low-density non-crystalline InGaZnO4 (mass density 4.75 g/cm³), In atom (with a share of the trapped electrons; neighbours O at 2.21, 2.31 and 2.37 Å; nearest metal In at 3.52 Å; 2.91 Å from the defect) at interstitial H (charge -1; as a hydroxyl; nearest metals Ga at 2.4 Å, Zn at 2.7 Å, In at 2.7 Å, In at 2.9 Å and Ga at 2.9 Å)
functional: DFT (r2SCAN)
remark: a learned potential made the glass; it may ionize in a larger cell; metals trap two of the electrons, and in HSE06 such forms are almost never as stable as charge +1
n_s(defect) − n_s(no defect) within the same atom's sphere: 0.31